Simulation summary

- monoclinic zirconium(IV) oxide, Nb-for-Zr substitution (NbZr), charge -1, spin 1, about C1 symmetry, nucleus: Zr with 7 O at 2.07 to 2.26 Å, 3.43 Å from the atom with the most spin: DD-PBE0 on HSE06 geometries (remark: hardly checked against measurements for such a metal; the isotropic part lacks core polarization) axial hyperfine parameter b of ⁹¹Zr (defined by A∥ = a + 2b) 0.21 MHz
- ordered Hf0.5Zr0.5O2 in Pc, Ta-for-Hf substitution (TaHf), polar orthorhombic phase, Hf and Zr in alternate (001) planes, charge 0, spin 1/2, about C1 symmetry, nucleus: Zr with 7 O at 2.04 to 2.26 Å, 3.92 Å from the atom with the most spin: HSE06 (remark: hardly checked against measurements for such a metal; the isotropic part lacks core polarization) axial hyperfine parameter b of ⁹¹Zr (defined by A∥ = a + 2b) -0.74 MHz